Simulation summary

* CSi3 (C2): GFN1-xTB (tight binding) volume per atom 16.2 Å3/atom
* Sn₂MgIn (Fm3̄m): PET-OMAD-S (machine-learned potential) volume per atom 24.8 Å3/atom